* CH2C(C)CH2 + O → CH2C(C)CH + OH reaction with all species adsorbed on Ru(0001): optB88-vdW//rev-vdW-DF2 (remark: not checked against measurements) ΔE of reaction with adsorbates at infinite separation 0.91 eV